Computed values

Crystal  Case  Functional  Remark  log10 of the reactive sticking probability at 300 °C, assuming no blocking by the layer
reaction MoO2(acac)2* → MoO2(acac)* + acac* on Mo(110) precovered with 4.6 H per nm²  1.75 nm² cell, acac: acetylacetonate  harmonic transition-state theory on rev-vdW-DF2  this method missed its lab check on clean surfaces' barriers; the barrier may be too high, as the path starts above the reactants' lowest state; only an estimate, as no saddle converged; may be too fast, as any rise to the separated fragments isn't counted; further bonds break past the saddle  0.0
the reaction (CH3)3CNH2* → CH3C(CH2)(CH3)NH2* + H* on Ru(0001) precovered with 7.9 NH per nm²  1.02 nm² cell  harmonic transition-state theory on r2SCAN+rVV10//rev-vdW-DF2  the same calculation in rev-vdW-DF2 missed its lab check on clean surfaces' barriers; any barrier to entering the layer is left out; may be too fast, as any rise to the separated fragments isn't counted  -1.9
reaction Ir(MeCp)(cod)* → Ir(cyclo[CCH2CH2CHCHCH2CH2CH])(MeCp)* + H* on Ir(211) precovered with 1.1 (MeCp) per nm²  1.82 nm² cell, cod: 1,5-cyclooctadiene  harmonic transition-state theory on rev-vdW-DF2  this method missed its lab check on clean surfaces' barriers; may be too fast, as any rise to the separated fragments isn't counted  0.0